Computed values

fcc-Cu(111)/bcc-W(110) (4 ML)/fcc-Cu(111) junction, listed from the bottom up, matched at 9:7:9 surface cells, strained by up to 1.7%, each crystal's close-packed rows turned from the last one's by 7° then 7°, the two leads twinned by DFT (r2SCAN) (remark: this method missed its lab check; an idealized interface) -> thermodynamic work of adhesion, W/upper Cu interface 3.83 J/m2
gas-phase dissociation Nb(O)Me2 → NbMe2 + O by B2GP-PLYP-D3(BJ)//ωB97X-D3(BJ) (remark: not checked against measurements) -> bond dissociation energy (BDE) at 0 K 7.96 eV
dissociative attachment of a free electron to SiHF (gas phase, products SiF⁻ and H) by ωB97M-V//ωB97X-D3(BJ) (remark: not checked against measurements) -> thermodynamic energy threshold E_thr at 0 K 2.44 eV
RuSi growth by thermal ALD on CsCl-type RuSi(110) with Ru/Si termination (RuF5 pulsed first, Si3H8 second), doses: 10 Pa for 2 s then 100 Pa for 10 s, with 5 s purges by a mean-field microkinetic model on RPBE//rev-vdW-DF2 (worse than guessing on published processes) (remark: this model missed its lab check; saturation is unsure, as dense layers rebuild the surface; self-limited growth, off the film's composition) -> net number of Ru atoms deposited per unit area per cycle at 200 °C 3.1 atoms/nm², net number of Si atoms deposited per unit area per cycle at 200 °C 4.7 atoms/nm²
diamond cubic Si, Cr–C defect pair (Cr_i–C_Si), charge 0, spin 2, about Cs symmetry, nucleus: Cr with 1 C at 2.08 Å and 8 Si at 2.39 to 2.95 Å, part of the defect and with the most spin by hybrid DFT (HSE06) (remark: not checked against measurements) -> eQV_zz/h at the ⁵³Cr nucleus -8.99 MHz, ηQ 0.88
an isolated pair of neutral Ar and I atoms, lowest electronic state found, relative to the separate atoms by scalar-relativistic r2SCAN (remark: not checked against measurements) -> pair potential V(r) at r = 3.25 Å 0.011 eV, pair potential V(r) at r = 3.5 Å -0.016 eV
amorphous Si40O40N18C10H14 cell representing SiOCN with 11 at.% H, one Cl2 molecule, at one cell's lowest site, centred 3.14 Å from the nearest atom of the undisturbed glass, closest contact Cl to H 2.40 Å, at rest by r2SCAN+rVV10 (remark: the glass is a bond-switching model; for the intact gas, which may also react with the glass) -> highest harmonic vibrational wavenumber of the guest in the rigid glass 430 1/cm, 2nd highest harmonic vibrational wavenumber of the guest in the rigid glass 140 1/cm, harmonic wavenumber ν̃ of the 3rd highest guest mode in a rigid glass matrix 130 1/cm, harmonic wavenumber ν̃ of the 4th highest guest mode in a rigid glass matrix 90 1/cm, harmonic wavenumber ν̃ of the 5th highest guest mode in a rigid glass matrix 60 1/cm, harmonic wavenumber ν̃ of the 6th highest guest mode in a rigid glass matrix 40 1/cm
an O vacancy near the interface of amorphous Al2O3 on amorphous In3GaZn2O8, 0.4 Å into the amorphous Al2O3 from interface 2, total charge +1, reaction: H in the O vacancy → the vacancy + H on a nearby anion by HSE06 + transition-state theory with a kT/h prefactor (remark: one path at one site in one model; not checked against measurements) -> common logarithm of the forward rate coefficient in s⁻¹, with zero-point correction, at 125 °C -6.9, common logarithm of the forward rate coefficient in s⁻¹, with zero-point correction, at 400 °C 1.4